Q: What does r2SCAN give for the (312) surface of Zr2Ge (space group I4/mcm)?
A: The surface formation energy is 2.0 J/m².

Task: estimate the r²SCAN+rVV10 result for tetragonal Ta4 W1(231) (space group I4/m).
Answer: surface formation energy 3.2 J/m²

Task: estimate the r2SCAN result for tetragonal Al5 Pa1 Rh1(001) (space group P4/mmm).
Answer: surface formation energy 1.6 J/m²

Q: What does r²SCAN+rVV10 give for monoclinic Cs2 Ge1 Se3(11-2) (space group C2/m)?
A: The surface formation energy is 0.3 J/m².

Q: What does r2SCAN give for monoclinic Sc1 Sr1 Te4 Y1(110) (space group P2/m)?
A: The surface formation energy is 0.4 J/m².

Q: What does r2SCAN give for monoclinic Ga2 Hg1 Se3(100) (space group P2₁/m)?
A: The surface formation energy is 0.0 J/m².

Q: What does r2SCAN give for the (311) surface of VCo (space group Fd-3m)?
A: The surface formation energy is 2.7 J/m².

Task: estimate the r²SCAN+U result for the (110) surface of GaVO4 (space group C2/m).
Answer: surface formation energy 0.4 J/m²

Task: estimate the r2SCAN result for orthorhombic As2 Sc3(001) (space group Pnma).
Answer: surface formation energy 1.1 J/m²

Q: What does r2SCAN give for tetragonal Eu1 Ir1 Si3(103) (space group I4mm)?
A: The surface formation energy is 1.5 J/m².

Q: What does r2SCAN give for monoclinic Dy2 O11 Te4(101) (space group C2/c)?
A: The surface formation energy is 0.4 J/m².

Q: What does PBEsol give for the (151) surface of V3Cr2B6 (space group Cmmm) (no spin)?
A: The surface formation energy is 3.5 J/m².